{"compound": "Au", "space_group": "Fm-3m", "system": "interstitial N at the coherent twin boundary on (111), relative to its lowest site in the bulk", "method": "PBEsol on rescaled r²SCAN geometries (VASP)", "remark": "not checked against measurements", "segregation energy at a site with 4 gold neighbours, 1.8 Å from the fault centre [eV]": -0.083}
{"compound": "Si", "space_group": "Fd-3m", "system": "N on Si's site at the extrinsic stacking fault on (111), charge 0, with its carrier, as in a heavily doped crystal, relative to its site in the bulk", "method": "PBEsol on rescaled r²SCAN geometries (VASP)", "remark": "not checked against measurements", "site energy ΔE in a cubic (ABC) stacking environment, 1.2 Å from the central plane of the planar defect [eV]": -0.052, "relative energy of the site with local hexagonal stacking at a distance of 2.0 Å from the middle of the fault [eV]": -0.001, "site energy ΔE in a cubic (ABC) stacking environment, 5.1 Å from the central plane of the planar defect [eV]": -0.064}